DFT results

- the transition state of the gas-phase abstraction Cu(acac)2 + CH3 → Cu(CH3C(O)CHC(CH2)O)(acac) + CH4, triplet path; acac: acetylacetonate: ωB97X-D3(BJ) imaginary frequency ν‡ (absolute value) 1649 cm-1, Hirshfeld group charge Q of the atoms originating from the first reactant -0.02 e, net spin population on the first reactant fragment 1.46